ScZrRuCo (F-43m), Pd substituting for Co, 1 in 8
functional: HSE06
density of states within about 0.4 eV of the Fermi level: 0.347 states/eV per atom
spin polarisation near the Fermi level: 10.70 %
net spin moment of the cell: 4.418 μB
largest spin moment on one atom: 1.700 μB

Al₁₆Ir₇Ti₆ (Fm3̄m), Zn_Al (13-fold site), 1 in 16
functional: HSE06
remark: doubtful
density of states within about 0.4 eV of the Fermi level: 0.462 states/eV per atom

Y5Zr3N8 (R-3m)
functional: r2SCAN
density of states within about 0.4 eV of the Fermi level: 0.206 states/eV per atom

CNbTi (R3m), V_Ti× (site 2 of 2), 24-atom cell
functional: mBEEF
density of states within about 0.4 eV of the Fermi level: 0.600 states/eV per atom

Ir2Ga (P2/m), neutral H interstitial, 24-atom cell
functional: SOGGA
density of states within about 0.4 eV of the Fermi level: 0.527 states/eV per atom

WMoCrC3 (P3m1)
functional: HISS+SOC
density of states within about 0.4 eV of the Fermi level: 0.142 states/eV per atom

Cu₂Pd₇ (P3̄1m), Zn_Cu, 25% Zn
functional: r2SCAN
density of states within about 0.4 eV of the Fermi level: 1.108 states/eV per atom

BiO₂Y₂ (I4/mmm), W_Bi, 1 in 5
functional: SG4
density of states within about 0.4 eV of the Fermi level: 0.391 states/eV per atom

Ni₈P (I4/mmm)
functional: LDA
density of states within about 0.4 eV of the Fermi level: 1.431 states/eV per atom
spin polarisation near the Fermi level: -22.73 %
largest spin moment on one atom: 0.285 μB

Cu₄Ge₄Y₃ (Immm)
functional: PBEsol
density of states within about 0.4 eV of the Fermi level: 0.240 states/eV per atom

Al₃N₂Sc₉ (P3̄m1)
functional: AM05
density of states within about 0.4 eV of the Fermi level: 0.769 states/eV per atom

Nb2VW (P4/mmm)
functional: AM05
remark: not the ground state; doubtful
density of states within about 0.4 eV of the Fermi level: 1.239 states/eV per atom

Co₂CuNi₃Pt (P1̄)
functional: PBEsol
density of states within about 0.4 eV of the Fermi level: 1.181 states/eV per atom
spin polarisation near the Fermi level: -58.04 %
largest spin moment on one atom: 1.772 μB
energy of mixing from Co2Pt2Ni3 and Co2Cu2Ni3 in the C2/m structure: -3.014 meV/atom

anti-rutile NTi₂, O_N, 1 in 8
functional: r2SCAN
density of states within about 0.4 eV of the Fermi level: 0.474 states/eV per atom

CaGeTa (P4/nmm)
functional: r2SCAN+SOC
density of states within about 0.4 eV of the Fermi level: 0.567 states/eV per atom

Mg₅Ni (P6̄2m), Ca_Mg (next to 10 Mg and 2 Ni), 1 in 30
functional: r2SCAN
density of states within about 0.4 eV of the Fermi level: 0.427 states/eV per atom

B1 CrN, Pd_Cr, 1 in 16
functional: HISS
remark: not the ground state
density of states within about 0.4 eV of the Fermi level: 0.032 states/eV per atom
spin polarisation near the Fermi level: 98.83 %
largest spin moment on one atom: 2.729 μB

HfS₂SnTe₂ (P3m1), Te_Sn× (next to 6 Te), 36-atom cell
functional: HSE06+D3(BJ)
density of states within about 0.4 eV of the Fermi level: 0.222 states/eV per atom

Ba₂InOSr (P4/mmm)
functional: PBEsol
density of states within about 0.4 eV of the Fermi level: 0.636 states/eV per atom

hexagonal GaTe, Rh_Te, 1 in 16
functional: rVV10
density of states within about 0.4 eV of the Fermi level: 0.154 states/eV per atom

Pd3NiSe6 (R3), neutral Pd vacancy (site 1 of 3), 30-atom cell
functional: HSE06
density of states within about 0.4 eV of the Fermi level: 0.414 states/eV per atom

CuRh₃Ti₂ (P3̄m1), V_Cu×, 36-atom cell
functional: HSE06
density of states within about 0.4 eV of the Fermi level: 0.247 states/eV per atom

GaSe₂TeY₄ (P2/m), V_Y× (next to 1 Ga, 3 Se and 2 Te), 32-atom cell
functional: r2SCAN
density of states within about 0.4 eV of the Fermi level: 0.338 states/eV per atom

CoGeNi₃Si₃ (R3)
functional: r2SCAN+rVV10
density of states within about 0.4 eV of the Fermi level: 0.324 states/eV per atom

CoInTi₂ (P1̄)
functional: HSE03
density of states within about 0.4 eV of the Fermi level: 0.633 states/eV per atom

As₃Ge₃La₁₀ (P31m)
functional: PBEsol
density of states within about 0.4 eV of the Fermi level: 1.013 states/eV per atom

HfCo5 (F-43m), Ni substituting for Co (16-fold site), 1 in 20
functional: MGGAC
density of states within about 0.4 eV of the Fermi level: 0.901 states/eV per atom
spin polarisation near the Fermi level: -57.15 %
net spin moment of the cell: 29.08 μB
largest spin moment on one atom: 1.878 μB

CMoN₅NbW₄ (Pm)
functional: PBEsol
density of states within about 0.4 eV of the Fermi level: 0.425 states/eV per atom
energy of mixing from NbW5CN5 and NbMo5CN5 in the Pm structure: -11.48 meV/atom

BaIrNiZn (R3m), Ga_Zn, 1 in 8
functional: HSE06
density of states within about 0.4 eV of the Fermi level: 0.415 states/eV per atom

Co₂FeS₄ (I4₁/amd)
functional: HSE06
density of states within about 0.4 eV of the Fermi level: 0.575 states/eV per atom

B1 CdO
functional: r2SCAN
remark: doubtful: the average over energy may be far from the value at the Fermi level itself, and can even change the other way
density of states within about 0.4 eV of the Fermi level: 0.168 states/eV per atom

WNi7 (P-6m2), neutral W-on-Ni antisite (site 3 of 3), 24-atom cell
functional: r2SCAN
remark: doubtful: the average over energy may be far from the value at the Fermi level itself, and can even change the other way
density of states within about 0.4 eV of the Fermi level: 1.114 states/eV per atom